Simulation summary

HSE06 gives K2UBr2Cl4 [C2/m] a computed Eg^dir of 3.19 eV.

r²SCAN+rVV10 predicts that K2HgThI6 [R3] has a main component Vzz of the EFG tensor at Th of -1.57 ×10²¹ V/m², a ηQ(Th) of 0.00, a size of the Th NMR quadrupolar coupling CQ of 118 MHz and a highest ν_NQR(Th) of 35.4 MHz.

r²SCAN gives Ba₃Sr₂Ca₂ [C2/m] a N_5d(EF) of Ba in states/(eV·Ba atom) of 0.64, a N_4d(EF) of Sr in states/(eV·Sr atom) of 0.44 and a N_3d(EF) of Ca in states/(eV·Ca atom) of 0.32.

r²SCAN predicts that InGaAl₂S₆ [C2/c] has a bulk modulus B0 of 27 GPa.

r²SCAN+rVV10 predicts that BiPaS₄ [C2/m] has a band gap pressure coefficient of -68.5 meV/GPa, a computed band-gap deformation potential dE_g/d ln V of 1.57 eV, a computed hydrostatic deformation potential of the lowest direct gap (dE/d ln V) of 1.32 eV and a bulk modulus B of 22.9 GPa.

r²SCAN gives La₃Pd₂Ag₉ [Immm] an electronic density of states at the Fermi level N(EF) of 0.41 per eV per atom.

r²SCAN gives Sc₄CNS₂ [P3̄m1] a cell volume per atom of 14.8 Å³/atom.

HSE06 predicts that C₆H₉Cl₃O [P2₁/c] has a computed band-gap energy of 5.31 eV.